DFT results

YCuSi (Pmmm) / r²SCAN+D3(BJ) / density of electronic states g(E) within roughly 0.4 eV on either side of the Fermi level 0.443 states/eV per atom
ZrTaSi (P4/nmm), neutral Ta vacancy defect (v_Ta), 24-atom host supercell / PBEsol / density of electronic states g(E) within roughly 0.4 eV on either side of the Fermi level 0.579 states/eV per atom